Calculated properties

unsupported 8-cation-layer (101) slab cleaved from ferroelectric o-ZrO2 (Pca21), polar axis c, with 1 × (O²⁻ added on the positive face and O²⁻ taken off on the negative face) per 37 Å² cell
functional: PBEsol on r2SCAN+rVV10 geometries
remark: not checked against measurements
parent-crystal ΔE vs. bulk monoclinic (P21/c): 52.3 meV per cation
vacuum level step across the film (positive-polarization side minus negative-polarization side): 1.11 eV

a free-standing (001) film of 2 cation layers cut from tetragonal (P42/nmc) HfO2, indexed on a 3.6 × 3.6 × 5.2 Å cell, with 2 H2O taken up on each face per 25 Å² cell
functional: r2SCAN+rVV10
remark: not checked against measurements
parent-crystal ΔE vs. bulk monoclinic (P21/c): 127.8 meV per cation

a free-standing (112) film of 8 cation layers cut from tetragonal (P42/nmc) Hf0.5Zr0.5O2, indexed on a 3.6 × 3.6 × 5.2 Å cell, Hf and Zr in alternate planes, with 2 H2O taken up on each face per 37 Å² cell
functional: one-shot HSE06 on r2SCAN+rVV10 orbitals and geometries
remark: not checked against measurements
parent-crystal ΔE vs. bulk monoclinic (P21/c): 125.9 meV per cation